[r2SCAN+rVV10//rev-vdW-DF2] BHN(C(CH₃)(NCH₃))(CH₃)* → BN(C(CH₃)(NCH₃))(CH₃)* + H* on the Ru(0001) surface (remark: not checked against measurements): energy of reaction with all species adsorbed separately = -0.06 eV